First-principles data

At the r2SCAN+rVV10 level, TiNiGe [P-62m] shows a density of states within about 0.4 eV of the Fermi level of 0.631 states/eV per atom. At the DFT (PBEsol) level, trigonal Cs3F2Br [P-3m1] (in the Cs3F2Cl lattice) shows a static permittivity of 7.9.